Simulation summary

DFT (r2SCAN) predicts that Pd$_3$As (I$\bar{4}$) has a volume of 15 Å³ per atom.

DFT (r2SCAN) gives Na$_4$UO$_5$(100) surface (I4/m) (top layer Na, then O and Na) an outer atoms move out from slab middle (Na) of 0.03 Å.

r²SCAN+rVV10 gives the Ge–Sn antisite pair in SnGe$_3$Te$_4$ (R3m) (charge: 0) an energy to exchange two nearby atoms of -0.13 eV.

hybrid DFT (HSE06) predicts that a Mg$_\text{Te}$ center in Mg$_3$TeO$_6$ (magnesium orthotellurate) (R3) has a transition level above valence band (-3/-4) of 4.20 eV and a transition level below conduction band (-3/-4) of 0.84 eV.